Computed values

a-InGaZnO4 cooled at a rate of 3 × 10¹² K/s, Ga atom (bonded to 4 O; 2.94 Å from the defect) at an O vacancy holding two H (charge +2; as one H on metal and a hydroxyl; the missing O was bonded to 1 In, 1 Ga and 1 Zn; nearest metals In at 2.0 Å, Ga at 2.0 Å, Zn at 2.5 Å, Zn at 2.9 Å and Ga at 2.9 Å) / HSE06 on r2SCAN geometries (remark: such values missed their lab check; a learned potential made the glass) / ⁷¹Ga QCC (C_Q) 23.6 MHz